Calculations on HfSn₄S₃Se₇ [P3m1] with r2SCAN yield a calculated minimum direct band gap of 1.131 eV.